According to rigid-ion Morse (force field), tetragonal ordered Mg₀.₅Zn₀.₅O (P4/mmm, No. 123) has a volume of 9.3 Å³/atom.